Calculations on a surface In atom (bonded to 3 P, and to F of the adsorbate; 0.3 Å below the adsorbate-free surface's top heavy atom) beside reacted F2 (split into F (on P) and F (on In)) on clean InP(110) surface (surface concentration Γ = 0.68 nm⁻²) with PBEsol ΔSCF on r2SCAN+rVV10 geometries (remark: its lab check passed, but had no case like this; other products may be lower) yield a core-level In 3d5/2 binding-energy shift (relative to the substrate's own line) of -0.19 eV. Calculations on a surface In atom (bonded to 3 O, and to C of the adsorbate; 0.6 Å below the adsorbate-free surface's top heavy atom) beside reacted AlMe3 (split into C2H6Al (on O and Zn) and CH3 (on In)) on clean a-InGaZnO4 slab (surface concentration Γ = 0.86 nm⁻²) with r2SCAN ΔSCF on r2SCAN+rVV10 geometries (remark: its lab check passed, but had no case like this; one small patch, and a learned potential made the glass; other products may be lower) yield a core-level In 3d5/2 binding-energy shift (relative to the substrate's own line) of -0.31 eV, an initial-state part of the In 3d5/2 shift (relative to the substrate's own line) of -0.43 eV and a final-state (screening) part of the In 3d5/2 shift (relative to the substrate's own line) of 0.12 eV. With HSE06 ΔSCF on r2SCAN+rVV10 geometries, we obtain for an In atom (in C2H6In; bonded to 2 C, and to 2 N of the surface) of reacted InMe3 (split into C2H6In (on N) and CH3 (on Si)) on amorphous Si3N4 with 4.3 NH2 and 4.3 NH per nm² (coverage 0.86 per nm²) (remark: not checked against measurements; one small patch, and a learned potential made the glass; the surface is metastable, as it has a lower form; other products may be lower) a core-level In 3d5/2 binding-energy shift (relative to In bonded to 3 C in gaseous InMe3) of -1.42 eV. Calculations on a surface In atom (bonded to 5 O, and to S of the adsorbate; 1.6 Å below the adsorbate-free surface's top heavy atom) beside reacted EtSH (split into C2H5S (on In) and H (on O)) on hydroxylated bixbyite In2O3(111) surface with 3.4 bridging OH groups per nm² (surface concentration Γ = 0.56 nm⁻²) with r2SCAN ΔSCF on r2SCAN+rVV10 geometries (remark: its lab check passed, but had no case like this; other products may be lower) yield a core-level In 3d5/2 binding-energy shift (relative to the substrate's own line) of 0.40 eV, an initial-state part of the In 3d5/2 shift (relative to the substrate's own line) of 0.46 eV and a final-state (screening) part of the In 3d5/2 shift (relative to the substrate's own line) of -0.06 eV. Calculations on an In atom (in CH3In; bonded to C, and to 2 O of the surface) of the adsorbed product of the step O-H* + O-InMe2* → (O)2InMe* + CH4 (earlier: InMe3 binds at O-H and loses Me as CH4) on amorphous SiO2 surface with OH at an areal density of 4.1 nm⁻² (surface concentration Γ = 0.69 nm⁻²) with r2SCAN ΔSCF on r2SCAN+rVV10 geometries (remark: not checked against measurements; one small patch, and a learned potential made the glass; the surface is metastable, as it has a lower form; the product may have lower forms) yield a core-level In 3d5/2 binding-energy shift (relative to In bonded to 3 C in gaseous InMe3) of 1.28 eV, an initial-state part of the In 3d5/2 shift (relative to In bonded to 3 C in gaseous InMe3) of 1.70 eV and a final-state (screening) part of the In 3d5/2 shift (relative to In bonded to 3 C in gaseous InMe3) of -0.42 eV. Calculations on an In atom (bonded to 3 C, and to 3 Cu of the surface) of intact adsorbed InMe3 on bare Cu(111) (coverage 1.14 per nm²) with r2SCAN ΔSCF on r2SCAN+rVV10 geometries (remark: not checked against measurements; at best metastable, as a reacted form is lower) yield a core-level In 3d5/2 binding-energy shift (relative to In bonded to 3 C in gaseous InMe3, after adding the adsorbate-free surface's work function) of -2.61 eV, an initial-state part of the In 3d5/2 shift (relative to In bonded to 3 C in gaseous InMe3, after adding the adsorbate-free surface's work function) of 0.14 eV and a final-state (screening) part of the In 3d5/2 shift (relative to In bonded to 3 C in gaseous InMe3, after adding the adsorbate-free surface's work function) of -2.75 eV.